First-principles data

Task: estimate the PBE result for a (11-20)-oriented AlCu surface (R-3m) (8.3 Å film) (remark: doubtful: it includes the strain energy of another functional's geometry).
Answer: surface energy 1.1 J/m2

Task: estimate the PBE result for the (11-20) surface of BaSrHgAs2 (P3m1) (9.2 Å film).
Answer: calculated band gap 0.9 eV

Task: estimate the PBEsol result for a neutral As vacancy defect (site 4 of 4) in ordered GaAs0.8Sb0.2 (Cm) (30-atom cell).
Answer: mean outward shift of the defect site's first shell of neighbours -0.351 Å and largest shift of a host atom 0.481 Å

Q: What does revPBE+D3(BJ) give for a (100)-oriented InBAlAs3 surface (Imm2) (9.6 Å film)?
A: The work function is 4.5 eV.

Task: estimate the PBEsol result for FeNi6Sb (P4/mmm).
Answer: lattice constant a 3.608 Å and lattice constant c 7.098 Å

Q: What does HSE06 give for neutral Ga on the In site (site 1 of 4) in ordered In0.8Ga0.2As0.8Sb0.2 (Cm) (30-atom cell)?
A: The calculated widest gap near the Fermi level is 0.319 eV and the calculated gap between filled and empty levels is 0.319 eV.

Task: estimate the MACE-MPA-0 (machine-learned potential) result for ordered GaSc1.5Al0.5BN4 (C2) (remark: doubtful: it relaxed to a cell whose proportions differ from the given one's by over 8%).
Answer: transverse speed of sound in a polycrystal 4.012 km/s and elastic Debye temperature 607.4 K

Q: What does LDA give for rock-salt SnSe (Fm-3m) (remark: doubtful: the k-points may have missed a band edge, or a crossing of bands)?
A: The calculated gap between filled and empty levels is 0.062 eV.